Computed values

TlScHfS4 in Cmc21 by r2SCAN+rVV10 => shear modulus of elasticity 34.3 GPa, tensile modulus 87.7 GPa
InSc₂Cl₄F₃ in No. 10 by r2SCAN+rVV10 => shear modulus of elasticity 15 GPa, tensile modulus 40 GPa